First-principles data

crystal & symmetry & functional & result & lab value \\
\hline
Bi12NiTa3O28 & P1, no. 1 & HSEsol & density 9.50 g cm⁻³; ΔE vs. competing phases 64 meV atom⁻¹ & - \\
ZnTe (110) surface & - & r2SCAN+rVV10 & specific surface energy 0.44 J m-2 & surface energy 0.56 J/m² ((110) face, fracture energy, fracture experiments) \\